DFT results

PBEsol (partly with r²SCAN force constants) + T-matrix and Boltzmann transport run on 4H-SiC, Ge replacing C (GeC), 4H stacking, hexagonal C position, Q = +2, 2 unpaired electrons per defect, N_def = 1·10²⁰ cm⁻³, RTA solution at 300 K without free-carrier scattering (remark: the same calculation in r2SCAN missed its lab check on dopants that give free carriers; the defect's scattering is probably a little low; leaves out scattering by the defect's spin or reorientation; rough, as its electronic state depends on the k-points; the force constants are rough; sensitive to a small gap between the defect's levels) finished: frequency below which phonons contribute 50% of κL = 3.7 THz, MFP below which phonons contribute 50% of the lattice thermal conductivity = 83 nm
PBEsol (partly with r²SCAN force constants) + T-matrix and Boltzmann transport run on zinc-blende InP, Ru replacing In (RuIn), charge state +1, free-carrier scattering neglected, defect concentration 1 × 10²⁰ cm⁻³, T = 300 K, RTA (remark: the same calculation in r2SCAN missed its lab check on dopants that give free carriers; the defect's scattering is probably a little low; from a small supercell, whose images affect the defect strongly) finished: frequency below which phonons contribute 50% of κL = 1.2 THz, MFP below which phonons contribute 50% of the lattice thermal conductivity = 570 nm
HSE06 (partly with r²SCAN force constants) + T-matrix and Boltzmann transport run on bixbyite In2O3 in Ia-3, interstitial Fe, charge +3, 5 unpaired electrons, no free-carrier scattering, 1e20 defects/cm³, 300 K, relaxation-time approximation (remark: the same calculation in r2SCAN missed its lab check on dopants that give free carriers; the defect's scattering is probably a little low; leaves out scattering by the defect's spin or reorientation) finished: frequency below which phonons contribute 50% of κL = 1.2 THz, MFP below which phonons contribute 50% of the lattice thermal conductivity = 75 nm
r²SCAN + T-matrix and Boltzmann transport run on monoclinic HfO2 in P21/c, B on Hf's site, charge -1, B relaxed off the site, like an interstitial beside a vacancy, no free-carrier scattering, 1e20 defects/cm³, 300 K, relaxation-time approximation (remark: this method missed its lab check on dopants that give free carriers; the defect's scattering is probably a little low; the host's anharmonic force constants fit less well than usual) finished: frequency below which phonons contribute 50% of κL = 2.1 THz, MFP below which phonons contribute 50% of the lattice thermal conductivity = 32 nm
r²SCAN + T-matrix and Boltzmann transport run on Ga1 In1 O4 Zn1 in R3m, Y replacing Ga (YGa), single-mode relaxation time approximation, ordered lattice, neutral defects, n_def = 1e20 cm⁻³, T = 300 K (remark: this method missed its lab check; the real, disordered material conducts heat much less well) finished: frequency below which phonons contribute 50% of κL = 1.6 THz, MFP below which phonons contribute 50% of the lattice thermal conductivity = 230 nm
HSE06 (partly with r²SCAN force constants) + T-matrix and Boltzmann transport run on c-BP, Sb replacing B (SbB), charge state +2, free-carrier scattering neglected, defect concentration 1 × 10²⁰ cm⁻³, T = 300 K, RTA (remark: the same calculation in r2SCAN missed its lab check on dopants that give free carriers; from a small supercell, whose images affect the defect strongly) finished: frequency below which phonons contribute 50% of κL = 6.1 THz, MFP below which phonons contribute 50% of the lattice thermal conductivity = 95 nm
PBEsol (partly with r²SCAN force constants) + T-matrix and Boltzmann transport run on cubic diamond (C), substitutional Re (ReC), charge state -1, free-carrier scattering neglected, defect concentration 1 × 10²⁰ cm⁻³, T = 300 K, RTA (remark: the same calculation in r2SCAN missed its lab check on dopants that give free carriers; from a small supercell, whose images affect the defect strongly) finished: frequency below which phonons contribute 50% of κL = 13 THz, MFP below which phonons contribute 50% of the lattice thermal conductivity = 140 nm
HSE06 (partly with r²SCAN force constants) + T-matrix and Boltzmann transport run on ZB GaAs, interstitial H (H(i)), charge state +1, free-carrier scattering neglected, defect concentration 1 × 10²⁰ cm⁻³, T = 300 K, RTA (remark: the same calculation in r2SCAN missed its lab check on dopants that give free carriers; the defect's scattering is probably a little low; from a small supercell, whose images affect the defect strongly; rough, as an atom is too loosely held to be harmonic) finished: frequency below which phonons contribute 50% of κL = 1.9 THz, MFP below which phonons contribute 50% of the lattice thermal conductivity = 120 nm
HSE06 (partly with r²SCAN force constants) + T-matrix and Boltzmann transport run on Mg1 O1 in Fm-3m, interstitial B (B(i)), charge state +3, free-carrier scattering neglected, defect concentration 1 × 10²⁰ cm⁻³, T = 300 K, RTA (remark: the same calculation in r2SCAN missed its lab check on dopants that give free carriers; the defect's scattering is probably a little low) finished: frequency below which phonons contribute 50% of κL = 5.0 THz, MFP below which phonons contribute 50% of the lattice thermal conductivity = 33 nm
HSE06 (partly with r²SCAN force constants) + T-matrix and Boltzmann transport run on alpha-Al2O3, Y replacing Al (YAl), neutral defects, 1 × 10²⁰ cm⁻³, 300 K, RTA (remark: the same calculation in r2SCAN missed its lab check) finished: frequency below which phonons contribute 50% of κL = 4.7 THz, MFP below which phonons contribute 50% of the lattice thermal conductivity = 39 nm
PBEsol (partly with r²SCAN force constants) + T-matrix and Boltzmann transport run on B1 N1 in F-43m, Cl replacing N (ClN), q = +1, 1 unpaired spin, defect density 1e20 cm⁻³, RTA at 300 K without phonon-carrier scattering (remark: the same calculation in r2SCAN missed its lab check on dopants that give free carriers; the defect's scattering is probably a little low; leaves out scattering by the defect's spin or reorientation; rough, as a distortion around the defect is nearly unstable; rough, as it relaxed to another structure than r2SCAN's; that move may be an artifact of one k-point) finished: frequency below which phonons contribute 50% of κL = 8.8 THz, MFP below which phonons contribute 50% of the lattice thermal conductivity = 130 nm
HSE06 (partly with r²SCAN force constants) + T-matrix and Boltzmann transport run on wurtzite ZnO in P63mc, Sn on Zn's site, charge +2, no free-carrier scattering, 1e20 defects/cm³, 300 K, relaxation-time approximation (remark: the same calculation in r2SCAN missed its lab check on dopants that give free carriers; the defect's scattering is probably a little low; the change in the bonds probably reaches beyond the atoms calculated) finished: frequency below which phonons contribute 50% of κL = 1.8 THz, MFP below which phonons contribute 50% of the lattice thermal conductivity = 170 nm
PBEsol (partly with r²SCAN force constants) + T-matrix and Boltzmann transport run on wurtzite AlN in P63mc, Ta on Al's site, neutral, 2 unpaired electrons, 1e20 defects/cm³, 300 K, relaxation-time approximation (remark: the same calculation in r2SCAN missed its lab check; leaves out scattering by the defect's spin or reorientation) finished: frequency below which phonons contribute 50% of κL = 6.9 THz, MFP below which phonons contribute 50% of the lattice thermal conductivity = 38 nm
HSE06 (partly with r²SCAN force constants) + T-matrix and Boltzmann transport run on zinc-blende AlP in F-43m, interstitial H (H(i)), charge state +1, free-carrier scattering neglected, defect concentration 1 × 10²⁰ cm⁻³, T = 300 K, RTA (remark: the same calculation in r2SCAN missed its lab check on dopants that give free carriers; the defect's scattering is probably a little low; rough, as an atom is too loosely held to be harmonic) finished: frequency below which phonons contribute 50% of κL = 4.0 THz, MFP below which phonons contribute 50% of the lattice thermal conductivity = 74 nm
r²SCAN + T-matrix and Boltzmann transport run on wurtzite InN in P63mc, nitrogen vacancies, charge state +3, free-carrier scattering neglected, defect concentration 1 × 10²⁰ cm⁻³, T = 300 K, RTA (remark: this method missed its lab check on dopants that give free carriers; the defect's scattering is probably a little low; a lower structure may have been missed; this charge state may not be the stable one) finished: frequency below which phonons contribute 50% of κL = 1.5 THz, MFP below which phonons contribute 50% of the lattice thermal conductivity = 170 nm
r²SCAN + T-matrix and Boltzmann transport run on wurtzite BeO, Si replacing Be (SiBe), charge state +2, free-carrier scattering neglected, defect concentration 1 × 10²⁰ cm⁻³, T = 300 K, RTA (remark: this method missed its lab check on dopants that give free carriers; the defect's scattering is probably a little low) finished: frequency below which phonons contribute 50% of κL = 7.3 THz, MFP below which phonons contribute 50% of the lattice thermal conductivity = 65 nm
PBEsol (partly with r²SCAN force constants) + T-matrix and Boltzmann transport run on Ge-I, interstitial H (H(i)), charge state +1, free-carrier scattering neglected, defect concentration 1 × 10²⁰ cm⁻³, T = 300 K, RTA (remark: the same calculation in r2SCAN missed its lab check on dopants that give free carriers; the host's gap nearly or wholly closes in this functional; rough, as an atom is too loosely held to be harmonic) finished: frequency below which phonons contribute 50% of κL = 1.1 THz, MFP below which phonons contribute 50% of the lattice thermal conductivity = 650 nm
HSE06 (partly with r²SCAN force constants) + T-matrix and Boltzmann transport run on rutile SnO2 in P42/mnm, Y on Sn's site, charge -1, no free-carrier scattering, 1e20 defects/cm³, 300 K, relaxation-time approximation (remark: the same calculation in r2SCAN missed its lab check on dopants that give free carriers; the defect's scattering is probably a little low) finished: frequency below which phonons contribute 50% of κL = 2.9 THz, MFP below which phonons contribute 50% of the lattice thermal conductivity = 82 nm
r²SCAN + T-matrix and Boltzmann transport run on zinc-blende BAs, interstitial H (H(i)), uncharged, spin moment 1 μB per defect, 1e20 defects per cm³, 300 K, single-mode relaxation time approximation (remark: this method missed its lab check; leaves out scattering by the defect's spin or reorientation; rough, as an atom is too loosely held to be harmonic) finished: frequency below which phonons contribute 50% of κL = 4.4 THz, MFP below which phonons contribute 50% of the lattice thermal conductivity = 220 nm
HSE06 (partly with r²SCAN force constants) + T-matrix and Boltzmann transport run on diamond cubic Si in Fd-3m, interstitial Ar, neutral, 1e20 defects/cm³, 300 K, relaxation-time approximation (remark: the same calculation in r2SCAN missed its lab check) finished: frequency below which phonons contribute 50% of κL = 1.5 THz, MFP below which phonons contribute 50% of the lattice thermal conductivity = 2300 nm
HSE06 (partly with r²SCAN force constants) + T-matrix and Boltzmann transport run on wurtzite GaN in P63mc, Gd on Ga's site, neutral, 1e20 defects/cm³, 300 K, relaxation-time approximation (remark: the same calculation in r2SCAN missed its lab check; from a small supercell, whose images affect the defect strongly) finished: frequency below which phonons contribute 50% of κL = 2.9 THz, MFP below which phonons contribute 50% of the lattice thermal conductivity = 140 nm
HSE06 (partly with r²SCAN force constants) + T-matrix and Boltzmann transport run on AlSb in F-43m, B on Al's site, neutral, 1e20 defects/cm³, 300 K, relaxation-time approximation (remark: the same calculation in r2SCAN missed its lab check) finished: frequency below which phonons contribute 50% of κL = 1.3 THz, MFP below which phonons contribute 50% of the lattice thermal conductivity = 460 nm
HSE06 (partly with r²SCAN force constants) + T-matrix and Boltzmann transport run on beta-Si3N4 in P63/m, interstitial Fe (Fe(i)), charge state +1, 3 unpaired electrons, free-carrier scattering neglected, defect concentration 1 × 10²⁰ cm⁻³, T = 300 K, RTA (remark: the same calculation in r2SCAN missed its lab check on dopants that give free carriers; the defect's scattering is probably a little low; leaves out scattering by the defect's spin or reorientation; this method makes the pure crystal's conductivity far too high) finished: frequency below which phonons contribute 50% of κL = 6.2 THz, MFP below which phonons contribute 50% of the lattice thermal conductivity = 120 nm